Cs-K-Ga-Pb compound CsKGa₂Pb₂ (P4mm, #99) | TPSS (remark: doubtful: it includes the strain energy of another functional's geometry) | E_f -0.1 eV/atom